Computed values

1. tetragonal copper aluminum telluride (CuAlTe2) (I-42d): OFR2 volume 26.8 Å³ per atom